WC predicts that Pd5AuBi (P4/mmm) has a density of electronic states g(E) within roughly 0.2 eV on either side of the Fermi level of 0.659 states/eV per atom.
LDA+SOC gives cubic BaNbS3 (Pm-3m) a density of electronic states g(E) within roughly 0.2 eV on either side of the Fermi level of 0.280 states/eV per atom.
DFT-HSE06 gives monoclinic In2AlP3 (C2/m) (+2.25% (001) biaxial strain, out-of-plane dimension fixed) a density of electronic states g(E) within roughly 0.2 eV on either side of the Fermi level of 0.255 states/eV per atom.
SOGGA predicts that tetragonal Fe6CoNi3 (P4mm) has a density of electronic states g(E) within roughly 0.2 eV on either side of the Fermi level of 0.913 states/eV per atom, an electron spin polarization in an energy window around EF of -26.81 % and a maximum spin magnetic moment on a single atom of 2.537 Bohr magnetons.